DFT (PBEsol) gives HfZr3Mo2Si4 (space group Amm2) (+2% biaxial strain in the (001) plane, other dimensions held) a computed E_gap of 0.0 eV.
r2SCAN-L predicts that LaZrAgN (space group Cmcm, orthorhombic) (+1% equibiaxial strain in (100)) has a computed E_gap of 0.0 eV.
HSE06 hybrid DFT gives CoNi7B4 (space group Cmm2) a computed E_gap of 0.0 eV.
GW (G₀W₀@HSE06) gives Fe3AlInSi3 (space group P-1) a computed E_gap of 1.1 eV.
HSE06 hybrid DFT gives TaPtSi (space group Pnma, orthorhombic) a computed E_gap of 0.0 eV.
TASK gives Li2Ge4O9 (space group Pca2_1, orthorhombic) a computed E_gap of 4.9 eV.
r2SCAN+SOC gives CsLi2I3 (space group P-4m2, tetragonal) a computed E_gap of 4.4 eV.
When LiBr (Fm-3m) at ambient pressure is measured, the band gap is 7.9 eV. DFT (PBEsol) predicts that wurtzite LiBr (space group P6_3mc, hexagonal) (P = 3 GPa) has a computed E_gap of 5.1 eV.
DFT (PBEsol) gives Cs3ScF6 (space group Fm-3m) (on the lattice of Cs3TbF6) a computed E_gap of 5.9 eV.
HSE06 hybrid DFT gives HfPt4Se7Te3 (space group P3m1) a computed E_gap of 0.0 eV.
HSE06 hybrid DFT gives arsenopyrite-type IrN2 (ε_biax = -2.25% in the (100) plane, all other strains zero) a computed E_gap of 1.2 eV.
AM05 gives Hf4PdPtNi2Si4 (space group Pm) a computed E_gap of 0.6 eV.
HSE06 hybrid DFT gives MnIn2SnO6 (space group R3, rhombohedral) (+1.5% equibiaxial strain in (10-10)) a computed E_gap of 1.4 eV.
GW (G₀W₀@r2SCAN) gives CTe2 (space group R-3c, rhombohedral) (P = 1 GPa) a computed E_gap of 1.8 eV.
Experiment gives As (grey amorphous) a band gap of 1.2 eV (300 K). HSE06+D3(BJ) predicts that As (space group Imma, orthorhombic) has a computed E_gap of 0.0 eV.
HSE06 hybrid DFT predicts that Hg3GeS2Se2 (space group Cmmm, orthorhombic) (in the unit cell of Pb3GeS2Se2) has a computed E_gap of 0.0 eV.
HSE06 hybrid DFT gives Li2InNiF8 (space group Cmmm) a computed E_gap of 3.3 eV.
RS-DDH predicts that LuScCu2O2Se2 (space group P4mm, tetragonal) (-4.5% strain along [110], no Poisson relaxation) has a computed E_gap of 2.2 eV.
DFT (PBEsol) predicts that TaCo6Si5 (space group Cmmm, orthorhombic) (P = 6 GPa) has a computed E_gap of 0.0 eV.
DFT (PBEsol) gives HfTi2Se6 (space group C2/m, monoclinic) (-1.6% equibiaxial strain in (001)) a computed E_gap of 0.0 eV.
PBEsol+D3 predicts that SrLa2Se2F4 (space group I4/mmm, tetragonal) has a computed E_gap of 1.4 eV.
DFT (PBEsol) gives Mn2Ni3 (space group R-3m, rhombohedral) (-2.4% equibiaxial strain in (10-10)) a computed E_gap of 0.0 eV.
HSE06 hybrid DFT gives half-Heusler ErNiSb (space group F-43m, cubic) (remark: doubtful) a computed E_gap of 0.3 eV.
DFT (PBEsol) predicts that AuCuBi2O2Se2 (space group P-4m2, tetragonal) (remark: doubtful: the gap is so narrow that the bands may be crossed or inverted) has a computed E_gap of 0.1 eV.
MS1 predicts that Ba2LaTaO6 (space group P2_1/c, monoclinic) has a computed E_gap of 4.0 eV.
In the lab, unstrained InS (orthorhombic, Pnnm) shows a band gap of 1.9 eV. HSE06 hybrid DFT gives InS (space group Pnnm, orthorhombic) (+1.5% axial strain in the [001] direction) a computed E_gap of 2.5 eV.
DFT (PBEsol) predicts that K2InYI6 (space group R3, rhombohedral) has a computed E_gap of 2.3 eV.
When unstrained BN (hexagonal, P63/mmc) is measured, the band gap is 5.8 eV (298 K). HSE06@PBE gives hexagonal BN (-1.5% equibiaxial strain in (0001)) a computed E_gap of 4.9 eV.
Experiment gives MgSnO3 (phase not stated) an optical gap of 3.38 eV (film, direct allowed, spray-deposited from 1:1 Mg:Sn solution, annealed at 500 C, Tauc plot). HSE06 hybrid DFT gives MgSnO3 (space group P4mm, tetragonal) a computed E_gap of 2.9 eV.
HSE06 hybrid DFT gives Mg2C3 (space group Pnnm) (at 12 GPa) a computed E_gap of 2.3 eV.
DD-r2SCANH gives Ba3Pb5O8 (space group I4mm, tetragonal) a computed E_gap of 2.7 eV.
As measured, SiC (hexagonal, P63mc) has a band gap of 2.86 eV (single crystal). optB88-vdW gives 75R-SiC a computed E_gap of 2.1 eV.